HSE06 on r²SCAN geometries run on amorphous InGaZnO4 of low density (4.75 g/cm³), O atom (bonded to 2 In and 1 Zn at 1.89 to 2.12 Å), defect-free, quenched sample 4 (remark: such values missed their lab check; a learned potential made the glass) finished: C_Q(¹⁷O) = 5.64 MHz
PBEsol on HSE06 geometries run on 4H-CSi, nickel substituting for silicon, 4H polytype, charge -2, spin 1, on the hexagonal site of Si, about C3v symmetry, nucleus: Si with 4 C at 1.81 to 1.91 Å, 3.05 Å from the atom with the most spin, mean of 3 alike finished: net spin within the atom's Voronoi cell = 0.010 electrons
ωB97M-V//r²SCAN+rVV10 with a CCSD(T) cluster correction run on Si(111) with one H on each top Si atom, etch step (*Si)3SiH + HF(g) → (*Si)2SiHF + *SiH (HF breaking the Si-Si back bond), surface unit cell of 1.15 nm² (remark: r2SCAN+rVV10 missed its lab check on barriers) finished: reaction barrier with respect to the adsorbed reactant = 2.21 eV, transition-state energy vs. reactants at infinite separation = 2.12 eV, energy barrier for the back reaction = 2.32 eV
r2SCAN run on cubic Au [Fm-3m, #225], stretched along [100], otherwise unconstrained (remark: past the first instability in r2SCAN) finished: frequency of the softest non-translational phonon mode in a small supercell under 10% tensile strain (negative values denote imaginary modes) = 0.72 THz, frequency of the softest non-translational phonon mode in a small supercell under 17.5% tensile strain (negative values denote imaginary modes) = -0.59 THz, frequency of the softest non-translational phonon mode in a small supercell under 27.5% tensile strain (negative values denote imaginary modes) = -1.46 THz
rev-vdW-DF2 run on TaCp(CO)4 adsorbed on Al-terminated Al3Ta(110) finished: largest C-C bond length inside the adsorbate = 1.44 Å, maximum C-O bond length within the adsorbate = 1.46 Å
LC-ωPBE-D3(BJ)/SMD//B3LYP-D4 with no outer waters run on aqueous conversion of [Cd(C6H4O2)(H2O)3] (distorted square pyramidal, singlet, ligand bound by 2 phenolic O) to [Cd(C6H5O2)(OH)(H2O)] (seesaw, singlet, ligand bound by 1 phenolic O and 1 phenolic OH, protonated at coordinated phenolic O), balanced by liquid water; ligand, in any protonation state: catecholate (remark: not checked against measurements) finished: standard free energy change ΔG° at 25 °C = 8.1 kJ/mol
RPBE//r²SCAN+rVV10 run on Cl-covered AlN(10-10) at a coverage of 4.3 Cl atoms/nm², starting from the clean surface, reaction 1/2 Cl2(g) → Cl(surface), surface unit cell of 0.93 nm² (remark: not checked against measurements; a rebuilt layer, which a real surface needn't reach) finished: avg. reaction energy, zero to current coverage = -1.62 eV, interval-averaged reaction energy (coverage from 2.2/nm² to the current coverage) = -1.84 eV
transition-state theory on r²SCAN+rVV10 run on amorphous SiO2, one HCl molecule, at one cell's bottleneck, in a ring of 9 Si and 9 O atoms, centred 2.51 Å from the nearest atom of the undisturbed glass, closest contact H to O 1.70 Å (remark: not checked against measurements; a learned potential made the glass; uncertain by an order of magnitude or more; a real film may be far more permeable) finished: log10 permeability coefficient (mol m⁻¹ s⁻¹ Pa⁻¹) for that cell at 200 °C, dilute gas = -16.8, log10 permeability coefficient (mol m⁻¹ s⁻¹ Pa⁻¹) for that cell at 400 °C, dilute gas = -16.2, log10 permeability coefficient (mol m⁻¹ s⁻¹ Pa⁻¹) for that cell at 900 °C, dilute gas = -15.5